DFT results

* initially unpassivated aluminum (100) surface with fluorine adsorbed to an areal density of 18.9 atoms/nm², reaction F(g) → F(surface), A = 1.27 nm² per surface cell: RPBE//r2SCAN+rVV10 (remark: r2SCAN+rVV10 missed its lab check; a rebuilt layer, which a real surface needn't reach) mean reaction energy between zero coverage and this coverage -5.25 eV
* SiO2 (amorphous, OH-terminated, rearranged) with F substituted for OH at an areal density of 4.1 nm⁻², reaction OH(surface) + HF(g) → F(surface) + H2O(g), A = 1.45 nm² per surface cell: RPA@PBEsol//r2SCAN+rVV10 (remark: not checked against measurements; a rebuilt layer, which a real surface needn't reach; one patch of a glass that a learned potential made) mean reaction energy between zero coverage and this coverage -0.34 eV
* initially unpassivated palladium (110) surface with chlorine adsorbed to an areal density of 9.3 atoms/nm², reaction Cl(g) → Cl(surface), A = 0.86 nm² per surface cell: r2SCAN+rVV10 (remark: this method missed its lab check; a rebuilt layer, which a real surface needn't reach; its electronic state is in doubt; r2SCAN+rVV10's magnetism here may be an artefact) mean reaction energy between zero coverage and this coverage -3.05 eV
* initially unpassivated copper (111) surface with iodine adsorbed to an areal density of 6.1 atoms/nm², reaction HI(g) → I(surface) + 1/2 H2(g), A = 0.66 nm² per surface cell: rev-vdW-DF2//r2SCAN+rVV10 (remark: r2SCAN+rVV10 missed its lab check) mean reaction energy between zero coverage and this coverage -1.72 eV
* bare RuAl(110) following iodine adsorption, 12.0 × 10¹⁴ cm⁻² I added, reaction HI(g) → I(surface) + 1/2 H2(g), A = 1.00 nm² per surface cell: RPBE//r2SCAN+rVV10 (remark: r2SCAN+rVV10 missed its lab check; a rebuilt layer, which a real surface needn't reach; r2SCAN+rVV10's magnetism here may be an artefact) mean reaction energy between zero coverage and this coverage -0.62 eV
* initially bare MgO(100) surface at HBr coverage of 8.5 nm⁻², reaction HBr(g) → HBr(surface, split or whole), A = 1.41 nm² per surface cell: RPA@PBEsol//r2SCAN+rVV10 (remark: not checked against measurements; a rebuilt layer, which a real surface needn't reach) mean reaction energy between zero coverage and this coverage -1.16 eV
* Ge(100)-p(2×2) + 12.5 Cl/nm², adsorbed on the bare buckled-dimer surface, reaction 1/2 Cl2(g) → Cl(surface), A = 1.28 nm² per surface cell: RPBE//r2SCAN+rVV10 (remark: r2SCAN+rVV10 missed its lab check on metals; a rebuilt layer, which a real surface needn't reach) mean reaction energy between zero coverage and this coverage -1.33 eV, interval-averaged reaction energy (coverage from 9.4/nm² to the current coverage) -1.12 eV
* initially bare m-HfO2(-111) after adsorption of 6.9 HBr/nm², reaction HBr(g) → HBr(surface, split or whole), A = 1.31 nm² per surface cell: HSE06//r2SCAN+rVV10 (remark: not checked against measurements; a rebuilt layer, which a real surface needn't reach) mean reaction energy between zero coverage and this coverage -1.12 eV, interval-averaged reaction energy (coverage from 5.3/nm² to the current coverage) -0.38 eV
* hydroxylated (0001) face of hexagonal-phase La2O3 in a rearranged configuration with OH, after exchanging 0.8 OH per square nanometer for bromine, reaction OH(surface) + 1/2 Br2(g) → Br(surface) + 1/2 O2(g) + 1/2 H2(g), A = 1.20 nm² per surface cell: rev-vdW-DF2//r2SCAN+rVV10 (remark: not checked against measurements) mean reaction energy between zero coverage and this coverage 0.50 eV
* HCl-covered Si(100), 0.8 molecules/nm² adsorbed on the clean p(2×2) buckled-dimer reconstruction, reaction HCl(g) → HCl(surface, split or whole), A = 1.18 nm² per surface cell: HSE06//r2SCAN+rVV10 (remark: r2SCAN+rVV10 missed its lab check on metals) mean reaction energy between zero coverage and this coverage -2.75 eV
* initially unpassivated molybdenum (110) surface with hydrogen adsorbed to an areal density of 1.2 atoms/nm², reaction 1/2 H2(g) → H(surface), A = 0.84 nm² per surface cell: RPBE//r2SCAN+rVV10 (remark: r2SCAN+rVV10 missed its lab check) mean reaction energy between zero coverage and this coverage -0.58 eV
* (111) surface of cubic bixbyite Y2O3, initially clean, following adsorption of 6.2 HF nm⁻², reaction HF(g) → HF(surface, split or whole), A = 1.94 nm² per surface cell: RPBE//r2SCAN+rVV10 (remark: not checked against measurements; a rebuilt layer, which a real surface needn't reach) mean reaction energy between zero coverage and this coverage -1.69 eV, interval-averaged reaction energy (coverage from 4.6/nm² to the current coverage) -1.20 eV